According to r2SCAN+U+rVV10, Cl9Mn2PbTl3 [P-3m1, trigonal] has an electrons per atom (filled shells, Tl 6s) of 2.0, a band centre from the valence band top (filled shells, Tl 6s) of -3.68 eV, an electrons per atom (filled shells, Tl 6p) of 0.6, an electrons per atom (filled shells, Pb 6s) of 2.0, a band centre from the valence band top (filled shells, Pb 6s) of -6.03 eV and an electrons per atom (filled shells, Pb 6p) of 1.3.